Simulation summary

1. Ge2 O12 Y5 in No. 12, (11-2) face: DFT-r2SCAN H2 adsorption energy ΔE_ads in the molecular state from r2SCAN -0.12 eV
2. Ac3 N2 in No. 166: r2SCAN+D4 elongation of the Wulff shape 1, Wulff shape flatness 1.08, energy of formation for a particle 5 nanometres in size -0.898 eV/atom, sphericity Ψ of the equilibrium particle shape 0.95